Calculated properties

Task: estimate the r2SCAN+rVV10 result for bilayer Al2Se3 in the α-In2Se3 structure with oppositely polarized layers (octahedral sides inward, AbBcA BaCcB stacking) (stacking notation starts at the bottom, capitals mark anions) (remark: not checked against measurements).
Answer: perpendicular distance between facing atomic planes of neighbouring layers 3.311 Å, electrostatic potential difference (vacuum above minus vacuum below) 16.6 mV, rigid-layer shear mode frequency 13.4 cm-1, interlayer breathing mode frequency in the rigid-layer approximation 26.1 cm-1, ΔV (electrostatic potential averaged over atomic sites, top layer − bottom layer) 14.0 mV and electron transfer from the bottom layer to the top layer -0.37 ×10¹² cm⁻²

Q: What does rev-vdW-DF2 give for the bilayer with ZrS2 below and ZrSSe above, AbC AcB stacking, ZrSSe layered Se-Zr-S from the bottom (stacking listed bottom to top, anions in uppercase, layers strained to a common in-plane lattice constant) (remark: not checked against measurements; sensitive to the choice of valence shells)?
A: The perpendicular distance between facing atomic planes of neighbouring layers is 3.033 Å.

Q: What does LDA give for a bilayer of GaSe-type GaInSe2 (Se-In-Ga-Se from the bottom) on SnSe2 in AbC AccA stacking (stacking listed bottom to top, anions in uppercase, layers strained to a common in-plane lattice constant) (remark: not checked against measurements)?
A: The perpendicular distance between facing atomic planes of neighbouring layers is 2.889 Å, the electrostatic potential difference (vacuum above minus vacuum below) is 358.1 mV, the rigid-layer shear mode frequency is 15.9 cm-1 and the interlayer breathing mode frequency in the rigid-layer approximation is 27.8 cm-1.